DFT results

Compound & Symmetry & Method & net magnetization [μB/atom] \\
\hline
MnTcO3 & No. 161 & DFT-HSE06 & 0.00 \\